DFT results

crystal & case & functional & remark & log10 of the prefactor of molecular desorption in s⁻¹ (250 °C) & log10 of the rate constant of molecular desorption in s⁻¹ (150 °C) & log10 of the rate constant of molecular desorption in s⁻¹ (250 °C) & log10 of the rate constant of molecular desorption in s⁻¹ (350 °C) & log10 of the rate constant of molecular desorption in s⁻¹ (450 °C) \\
\hline
methylated amorphous SiO2 (a model of SiOCH), with 2.8 Si-CH3 and 1.4 OH per nm² & H2 adsorbed on a full inhibitor layer of hexafluoroacetylacetone (enol) (bound by Hhfac + OH* → C5HO2F6* + H2O; 0.7 per nm²), 1.45 nm² cell & transition-state theory on r2SCAN+rVV10 & this method missed its lab check on layers' densities and losses; one patch of a glass that a learned potential made; the slab may have a lower form & 12.2 & 12.7 & 12.7 & 12.6 & 12.5 \\
bare Mo(110) & H2 adsorbed on a full inhibitor layer of acetic acid (bound by AcOH → C2H3O* + O* + ½ H2; 3.9 per nm²), 1.54 nm² cell & transition-state theory on r2SCAN+rVV10 & this method missed its lab check on layers' densities and losses & 12.4 & 12.6 & 12.6 & 12.6 & 12.5 \\